According to harmonic transition-state theory on rev-vdW-DF2, the reaction CH3C(CH2)C(CH3)CH3* → dmbd* + H* on Ru(10-15) (dmbd: 2,3-dimethylbutadiene) (remark: this method missed its lab check on barriers) has a log10 k$_{fwd}$ (s⁻¹) at 200 °C of 13.0, a log10 k$_{fwd}$ (s⁻¹) at 300 °C of 13.0, a log10 k$_{fwd}$ (s⁻¹) at 400 °C of 13.0 and a log10 of the site-normalized backward rate constant in s⁻¹ at unit coverages, 300 °C of 6.9.

At the harmonic transition-state theory on RPBE//rev-vdW-DF2 level, the dissociation of adsorbed SiH$_{2}$Cl into adsorbed SiHCl and H on Mo(110) shows a log10 k$_{fwd}$ (s⁻¹) at 200 °C of 11.6, a log10 k$_{fwd}$ (s⁻¹) at 300 °C of 11.8, a log10 k$_{fwd}$ (s⁻¹) at 400 °C of 12.0 and a log10 of the site-normalized backward rate constant in s⁻¹ at unit coverages, 300 °C of 8.4.